{"formula": "first transition state in the aqueous oxidation of the Ge-Ge bond of Ge(GeH3)2(OH)-GeH3 (a cluster model of germanium) by H2O2 with NH3", "case": "3 further explicit waters, etchant at 1 mol/L, its parts already together, multistep oxidation; at this point: Ge-O forms and H transfer", "xc": "B3LYP-D4/C-PCM", "Ge(central)–Ge(leaving) bond length [Å]": 2.444, "imaginary frequency magnitude [cm⁻¹]": 631, "germanium–oxygen separation along the forming bond [Å]": 2.564, "bond angle between the attacking and departing groups [°]": 84}
{"formula": "second transition state in the aqueous cleavage of the Ge-Ge bond of GeH3-GeH3 (a cluster model of germanium) by NH2O⁻", "case": "3 further explicit waters, etchant at 1 mol/L, direct path with no adduct; at this point: Ge-O forms and H transfer", "xc": "B3LYP-D4/C-PCM", "Ge(central)–Ge(leaving) bond length [Å]": 4.395, "imaginary frequency magnitude [cm⁻¹]": 1358, "germanium–oxygen separation along the forming bond [Å]": 2.255, "bond angle between the attacking and departing groups [°]": 42}